Calculated properties

CdRuZr₂ [Fm3̄m, #225] was studied in r²SCAN, where its net magnetization equals 0.00 μ_B/atom.
Within r²SCAN, Mn4FeAu [P4/mmm] is found to have a net magnetization of 0.00 μ_B/atom.
HfCoBi₂O₆ [R3, #146] was studied in r2SCAN+U, where its net magnetization equals 0.00 μ_B/atom.
Al₂GaIn₂P₅ [I4̄m2, #119] was studied in r2SCAN+rVV10, where its net magnetization equals 0.00 μ_B/atom.
Within GGA-PBE, Ga₂Pt₃Pd₃Si [P6̄2m, #189] is found to have a net magnetization of 0.00 μ_B/atom.
Sc₂Ba₂S₅ [Ima2, #46] was studied in r2SCAN+rVV10, where its net magnetization equals 0.00 μ_B/atom.
ordered Cs₀.₈K₀.₂Br [R3̄m, #166] was studied in r²SCAN, where its net magnetization equals 0.00 μ_B/atom.
Zn2NI [Pnma] was studied in HSE, where its net magnetization equals 0.00 μ_B/atom.